When orthorhombic PSBr (Pbcm, No. 57) is calculated with HSE06 hybrid DFT, the calculated band gap is 2.99 eV.
When Ba2CeZrO6 (C2/m) is calculated with r2SCAN meta-GGA, the calculated least direct gap is 2.60 eV.